Simulation summary

* one K atom on substrate-free monolayer 1H-WSe2 with an isolated O_Se point defect in the top Se sublayer: RPBE on r2SCAN+rVV10 geometries (remark: the same calculation in r2SCAN+rVV10 missed its lab check) binding energy at the most stable site, relative to the free atom (positive = bound) 0.93 eV, saddle-point energy for permeation relative to the free atom 7.31 eV, most favourable site energy, adatom on the perfect sheet taken as zero -0.47 eV, ΔETS for passing through the sheet (ref. adatom on pristine sheet) 7.77 eV
* one K atom on free-standing monolayer 1T-HfS2 with two S vacancies, one in each face and as close as they can be: rev-vdW-DF2 on r2SCAN+rVV10 geometries (remark: the same calculation in r2SCAN+rVV10 missed its lab check) binding energy at the most stable site, relative to the free atom (positive = bound) 2.38 eV, saddle-point energy for permeation relative to the free atom 0.31 eV, most favourable site energy, adatom on the perfect sheet taken as zero 0.28 eV, ΔETS for passing through the sheet (ref. adatom on pristine sheet) 2.96 eV
* one Rh atom on free-standing graphene with a 555-777 divacancy: HSE06+rVV10 on r2SCAN+rVV10 geometries (remark: the same calculation in r2SCAN+rVV10 missed its lab check) binding energy at the most stable site, relative to the free atom (positive = bound) 2.70 eV, saddle-point energy for permeation relative to the free atom 1.00 eV, most favourable site energy, adatom on the perfect sheet taken as zero -1.43 eV, ΔETS for passing through the sheet (ref. adatom on pristine sheet) 2.27 eV
* individual Al atom on a free-standing 1H-WSe2 membrane with a hole of one W atom and the six Se atoms bonded to it: RPBE on r2SCAN+rVV10 geometries (remark: the same calculation in r2SCAN+rVV10 missed its lab check; the empty opening is metastable) binding energy at the most stable site, relative to the free atom (positive = bound) 5.72 eV, most favourable site energy, adatom on the perfect sheet taken as zero -5.34 eV
* one Y atom on suspended graphene bearing a triple-vacancy defect: RPBE on r2SCAN+rVV10 geometries (remark: the same calculation in r2SCAN+rVV10 missed its lab check) binding energy at the most stable site, relative to the free atom (positive = bound) 5.84 eV, saddle-point energy for permeation relative to the free atom -5.10 eV, most favourable site energy, adatom on the perfect sheet taken as zero -4.89 eV, ΔETS for passing through the sheet (ref. adatom on pristine sheet) -4.15 eV
* Bi adatom on a free-standing 1T-HfSe2 monolayer with a nearest-neighbour Se divacancy across the layer, one vacancy in the top and one in the bottom face: HSE06+rVV10 on r2SCAN+rVV10 geometries (remark: the same calculation in r2SCAN+rVV10 missed its lab check; may not be converged; the empty opening is metastable) binding energy at the most stable site, relative to the free atom (positive = bound) 4.27 eV, saddle-point energy for permeation relative to the free atom -2.52 eV, most favourable site energy, adatom on the perfect sheet taken as zero -3.95 eV, ΔETS for passing through the sheet (ref. adatom on pristine sheet) -2.20 eV
* free-standing h-BN monolayer with one hexagonal ring removed and its 6 rim atoms each terminated with one H, plus one Ti adatom: HSE06+rVV10 on r2SCAN+rVV10 geometries (remark: the same calculation in r2SCAN+rVV10 missed its lab check) binding energy at the most stable site, relative to the free atom (positive = bound) 0.73 eV, most favourable site energy, adatom on the perfect sheet taken as zero -0.04 eV
* Cu (space group Fm-3m, cubic), Ti_Cu-C_i pair, cell with 108 lattice sites, defect–defect distance 1.93 Å, 4 bridging host atoms, C 5-fold coordinated to Cu: DFT-r2SCAN (remark: not checked against measurements) pair binding energy (positive when binding is favorable) 0.839 eV